Calculated properties

At the r²SCAN level, Os diffusing by the vacancy mechanism in PtAl2 (platinum dialuminide) (space group Fm-3m) (occupying the Al lattice site, associated with a missing Al atom) (remark: not checked against measurements) shows a solute-vacancy binding energy (positive if they attract) of 0.98 eV. At the PBEsol level, the band of the umbrella of GeH3 bonded to Ge (mixed with the umbrella of GeH3 bonded to Si; one mode per cell) at the reacting site after the step Ge2H6(g) → GeH3* + GeH3* (at the two atoms of one dimer (bare Si and bare Ge)) on Si(001)-2×1 with all other surface sites capped by H (A_cell = 2.4 nm²) (remark: the product may have lower forms) shows a harmonic wavenumber of 724 cm-1. According to r2SCAN+rVV10, the NbOI2-type monolayer NbOClI oriented with Cl above and I below (homogeneous ferroelectric switching, lattice constants fixed, s the path length over all atoms) (remark: not checked against measurements) has an energy relative to the start at s = 0.04 Å of 2.3 meV per 8-atom cell, an energy relative to the start at s = 0.07 Å of 7.3 meV per 8-atom cell, an energy relative to the start at s = 0.12 Å of 12.8 meV per 8-atom cell, an energy relative to the start at s = 0.18 Å of 6.7 meV per 8-atom cell and an energy relative to the start at s = 0.23 Å of 4.0 meV per 8-atom cell. According to RPBE ΔSCF on r2SCAN+rVV10 geometries, an O atom (bonded to Mo, and to Ti of the surface) of intact adsorbed MoOCl4 on bare TiN (100) substrate (adsorbate coverage of 0.86 per nm²) (remark: its lab check passed, but had no case like this; partly dissociated, with a bond stretched by over 18%; may be in another magnetic state) has a core-level O 1s binding energy (from the Fermi level, calibrated to one measured line) of 529.30 eV. According to LAK ΔSCF on r2SCAN geometries, an In atom (with a share of the trapped electrons; neighbours O at 2.16, 2.18, 2.18 and 2.29 Å; nearest metal Zn at 2.65 Å; 2.1 Å from the defect) at an O vacancy holding one H (charge -1; as H on metal; the missing O was bonded to 1 In and 3 Zn; nearest metals Zn at 1.6 Å, Zn at 1.9 Å, In at 2.1 Å, Zn at 2.5 Å and Zn at 3.1 Å) in amorphous indium-zinc oxide (1:5 In:Zn) (remark: not checked against measurements; a learned potential made the glass; it may ionize in a larger cell; metals trap two of the electrons, and in HSE06 such forms are almost never as stable as charge +1; without the cell's charged background, about 0.2 eV higher per unit of positive charge) has a core-level In 3d binding-energy shift (relative to its element's mean in the defect-free film) of -0.66 eV. According to r2SCAN+rVV10, a C atom (bonded to H and 2 C, and to Ni of the surface) of intact adsorbed RuCp2 on clean (010)-oriented NiSi surface (Pnma convention, b shorter than a and c) (adsorbate coverage of 0.89 per nm²) (remark: the thin slab distorts; the surface is metastable, as it has a lower form; partly dissociated, with a bond stretched by over 18%) has a bond length C-H of 1.08 Å, a shortest bond length C-C of 1.40 Å, a longest bond length C-C of 1.44 Å, a bond length C-Ni (to the surface) of 2.36 Å and a height above the adsorbate-free surface's top heavy atom of 2.4 Å. At the r2SCAN+rVV10 level, the ligand transfer F* + BBr3 → Br* + BFBr2, which hands Br to a top Al atom (originally bonded to 6 F) on 6-fold site of α-AlF3(01-12) (A = 1.92 nm² per surface cell) (remark: this method missed its lab check on barriers) shows an activation barrier (from the adsorbed state) of 0.62 eV, a transition-state energy (relative to the separated reactants) of -0.52 eV and a reverse barrier (from the adsorbed products) of 0.86 eV. At the r2SCAN+rVV10 level, layered hexagonal (held flat) AlN with Ca on 8.33% of the cation sites and Hf on 8.33% of the cation sites (clamped to the wurtzite phase's (0001) plane at 0% biaxial strain, one quasi-random Al40Ca4Hf4N48 cell) (remark: not checked against measurements) shows an energy relative to the wurtzite film of 364.4 meV per formula unit. At the HSE06 level, the (In_Ga + Mn_Ga) complex in wurtzite gallium nitride (charge -1, spin 5/2, about Cs symmetry, nucleus: Ga with 4 N at 1.90 to 1.96 Å, 3.16 Å from the atom with the most spin, mean of 2 alike) shows a quadrupole coupling eQVzz/h of ⁶⁹Ga of -12.8 MHz, a field-gradient asymmetry η of 0.23, a net spin on the atom (in its Voronoi cell) of 0.011 electrons, a net s spin on the atom (in its PAW sphere) of 0.002 electrons, a net p spin on the atom (in its PAW sphere) of 0.003 electrons and a net d spin on the atom (in its PAW sphere) of 0.003 electrons. According to r²SCAN, an extra Be atom in amorphous Ta4N (relaxed from the largest voids, mean over sites) (remark: not checked against measurements; a learned potential made the glass) has a solution energy (against bulk Be) of -0.76 eV. According to B3LYP-D4/C-PCM with no outer waters, [B(C2H3O2)2(OH)(H2O)] in water (tetrahedral, singlet, ligand bound by 2 carboxyl O; ligand, in any protonation state: acetate) has a shortest bond length from B to the ligand's carboxyl O of 1.473 Å, a longest bond length from B to the ligand's carboxyl O of 1.479 Å, a bond length from B to hydroxide of 1.399 Å and a bond length from B to water of 1.583 Å. According to r2SCAN on r2SCAN+rVV10 geometries, a surface Hf atom (bonded to 6 O, and to F of the adsorbate; 3.3 Å below the adsorbate-free surface's top heavy atom) beside intact adsorbed SiMe3F on a-HfO2 with OH coverage of 6.7 nm⁻² (adsorbate coverage of 0.84 per nm²) (remark: one small patch, and a learned potential made the glass) has a Bader charge of Hf (ground state) of 2.64 e and a Bader charge of Hf (with the core hole, counting its charge) of 2.79 e. According to r2SCAN with a full core hole, the O atom (of those within 4 Å) whose 1s level changes most at an O vacancy (charge 0) in amorphous Ga-Zn oxide (Ga:Zn = 1:5) (remark: such values missed their lab check; a learned potential made the glass; some sites include a lasting rearrangement of the glass) has a shift of the onset of the O K-edge absorption (relative to the same atom without the defect, highest of 28 sites) of -0.05 eV, a scatter (1σ) of the shift of the onset of the O K-edge absorption (over 28 sites) of 0.17 eV, a shift of the onset of the O K-edge absorption (relative to the same atom without the defect, mean over the 8 sites where it's bonded to 1 Ga and 2 Zn) of -0.34 eV, a shift of the onset of the O K-edge absorption (relative to the same atom without the defect, mean over the 6 sites where it's bonded to 1 Ga and 3 Zn) of -0.34 eV, a shift of the onset of the O K-edge absorption (relative to the same atom without the defect, mean over the 3 sites where it's bonded to 3 Zn) of -0.31 eV and a shift of the onset of the O K-edge absorption (relative to the same atom without the defect, mean over the 9 sites where it's bonded to 4 Zn) of -0.20 eV. According to ωB97M-V//ωB97X-D3(BJ), the gas-phase dissociation Hf(SiH3)(NMe2)3⁺ → Hf(SiH3)(NMe2)2 + NMe2⁺ (rearranged) (remark: not checked against measurements) has a dissociation energy at 0 K of 2.65 eV. At the PBEsol on HSE06 geometries level, the (Li_Zn + N_O) complex in zincite (zinc oxide) (charge -1, spin 1/2, about C3v symmetry, nucleus: O with 4 Zn at 1.96 to 2.02 Å, 3.07 Å from the atom with the most spin, mean of 3 alike) shows an isotropic ¹⁷O hyperfine coupling a of -11.9 MHz, an axial ¹⁷O hyperfine coupling b (A∥ = a + 2b) of -5.52 MHz, a quadrupole coupling eQVzz/h of ¹⁷O of 0.30 MHz and a net spin on the atom (in its Voronoi cell) of 0.032 electrons. According to PBEsol, the band of the symmetric C-H stretch of CH3 bonded to N (5 modes per cell) at the reacting site after the step Ti(NMe2)4 → Ti(NMe2)3* + NMe2* on clean Ir(111) surface (A_cell = 1.0 nm²) (remark: the product may have lower forms) has a mean length of the stretching bonds of 1.113 Å. According to HSE06 + one-dimensional multiphonon theory, Fe_La in A-lanthanum oxide (spin magnetic moments of 4 and 3 μB in charge states -1 and -2, respectively) (remark: it has rearranged away from the named sites; the carrier changes its orbital on the way; a real capture probably passes through an excited state; one vibration describes it poorly; from an extrapolated curve; such values missed their lab check badly, and real capture can be far faster) has a direct multiphonon capture cross-section at 300 K (electron capture at charge -1) of 6.1e-18 cm², a direct multiphonon capture cross-section at 150 K (electron capture at charge -1) of 2e-20 cm², a direct multiphonon capture cross-section at 450 K (electron capture at charge -1) of 6.1e-17 cm², a direct multiphonon capture coefficient at 300 K (electron capture at charge -1) of 7e-11 cm³/s and an activation energy of the capture cross-section near 300 K (electron capture at charge -1) of 0.17 eV. According to HSE06 on r2SCAN geometries, an In atom (bonded to 5 O; 3.31 Å from the defect) at interstitial H (charge -1; as H on metal; nearest metals Ga at 1.5 Å, Ga at 1.7 Å, Ga at 2.9 Å, In at 3.0 Å and In at 3.3 Å) in amorphous indium-gallium oxide (1:1 In:Ga) (remark: such values missed their lab check, which had only other elements; a learned potential made the glass; usually not the lowest form at this charge; the sign means little, as η is near 1) has a quadrupole coupling C_Q of ¹¹⁵In of -149 MHz. At the PBEsol + harmonic transition-state theory on rescaled r2SCAN geometries and vibrations level, P interstitial migration in RuO2 (ruthenium dioxide) (space group P42/mnm) (parallel to the (001) plane, where diffusion is fastest, p(P2) = 1 bar, dilute limit, compound formation neglected) (remark: not checked against measurements; run without spin, though r2SCAN would give the crystal moments; one saddle of the network is mostly a move of host atoms, with an assumed prefactor; a lower path may have been missed; beyond the dilute limit, so only a formal value) shows a log10 of the permeability in atoms/(m s) (100 °C) of 1.9, a log10 of the permeability in atoms/(m s) (400 °C) of 8.4 and a log10 of the permeability in atoms/(m s) (800 °C) of 11.6. At the LAK on r2SCAN geometries level, an O atom (bonded to 3 In and 1 Ga; 3.54 Å from the defect) at an O vacancy holding one H (charge +1; as H on metal; the missing O was bonded to 4 In; nearest metals In at 2.1 Å, In at 2.2 Å, In at 2.6 Å, In at 2.6 Å and In at 3.7 Å) in amorphous In-Ga-Zn-O (In:Ga:Zn = 3:1:1) (remark: such values missed their lab check; a learned potential made the glass) shows a quadrupole coupling C_Q of ¹⁷O of 2.43 MHz. At the PBEsol level, Ta_Al in 2H-aluminum nitride (charge state +1, 1 unpaired electron) (remark: from a small supercell, whose images affect the defect strongly) shows a distance from Ta to N (the 2 nearest N) of 1.96 Å, a distance from Ta to N (the 3rd nearest N) of 2.02 Å and a distance from Ta to N (the 4th nearest N) of 2.07 Å. According to HSE06 on r2SCAN geometries, an In atom (bonded to 6 O; 3.69 Å from the defect) at interstitial H (charge +1; as a hydroxyl; nearest metals In at 2.6 Å, Ga at 2.6 Å, In at 2.7 Å, In at 3.1 Å and In at 3.2 Å) in amorphous In-Ga-Zn-O (In:Ga:Zn = 2:1:3) (remark: such values missed their lab check, which had only other elements; a learned potential made the glass; includes a lasting rearrangement of the glass) has a quadrupole coupling C_Q of ¹¹⁵In of 137 MHz. According to HSE06, the (Sr_Zr + Ta_Zr) complex in m-zirconia (charge -2, spin 1/2, about C1 symmetry, nucleus: Zr with 7 O at 2.06 to 2.27 Å, 3.42 Å from the atom with the most spin) (remark: not checked against measurements) has a quadrupole coupling eQVzz/h of ⁹¹Zr of -23.5 MHz and a field-gradient asymmetry η of 0.13. According to HISS + one-dimensional multiphonon theory with HSE06 coupling, Ni_Ge in rutile germanium dioxide (space group P42/mnm) (spin magnetic moments of 0 and 1 μB in charge states 0 and -1, respectively) (remark: other routes probably dominate; such values missed their lab check badly, and real capture can be far faster) has a direct multiphonon capture cross-section at 300 K (hole capture at charge -1) of 8e-21 cm².